DFT results

Within r²SCAN+rVV10, Y₄AuAsTe₂ [P2/m, no. 10] is found to have an absorption of a small sphere in water (400 to 700 nm) of 13 μm²/μm³ and an absorption of a small sphere in water (700 to 1350 nm) of 15 μm²/μm³.
ScPtSi2 [Cmcm] was studied in r²SCAN, where its permittivity at 633 nm (ε1) equals 1.6 and its permittivity at 633 nm (ε2) equals 15.